| Compound | Symmetry | Method | Result |
|---|---|---|---|
| AgAuTe2 | Immm | r²SCAN+rVV10 | plasma frequency 3.25 eV; rms Fermi velocity 6.03 ×10⁵ m/s; resistivity times mean free path 30.7 ×10⁻¹⁶ Ω m²; lowest plasma frequency 3.09 eV; highest plasma frequency 3.41 eV; resistivity times mean free path along best axis 29.8 ×10⁻¹⁶ Ω m² |
| DyCo4B4 | P42/nmc | DFT-r2SCAN | shear modulus 118 GPa; Young's modulus 304 GPa; Poisson ratio 0.29; density 8.51 g/cm³; hydrostatic bulk modulus 237 GPa; universal anisotropy index 0.63 |
| Cs3Mn2Cl7 | I4/mmm | r²SCAN+U+rVV10 | energy above hull 1 meV/atom; density 3.58 g/cm³ |
| perovskite calcium stannate | - | DFT-r2SCAN | electrons per atom (filled shells, Sn 5s) 0.7; band centre from the valence band top (filled shells, Sn 5s) -6.23 eV; electrons per atom (filled shells, Sn 5p) 0.9; band centre from the valence band top (filled shells, Sn 5p) -3.33 eV; electrons per atom (filled shells, O 2p) 5.2; band centre from the valence band top (filled shells, O 2p) -1.48 eV |
| (ClO2)BF4 | Cc | r²SCAN+rVV10 | mean Bader basin volume (B) 1.0 Å³; mean Bader basin volume (Cl) 10.3 Å³; mean Bader basin volume (O) 15.1 Å³; mean Bader basin volume (F) 14.5 Å³ |
| Mg2NbNi3Sb3 | Cc | DFT-r2SCAN | nearest neighbours (Nb–Ni) 2.48 Å; nearest neighbours (Ni–Sb) 2.57 Å; nearest neighbours (Mg–Ni) 2.62 Å |
| IrV5Te12 | Cm | DFT-HSE06 | calculated band gap 0.00 eV |
| KSrBi | Pnma | r²SCAN+rVV10 | elastic constant (C11) 20.3 GPa; elastic constant (C12) 13.4 GPa; elastic constant (C13) 14.0 GPa; elastic constant (C22) 37.3 GPa; elastic constant (C23) 20.9 GPa; elastic constant (C33) 38.1 GPa |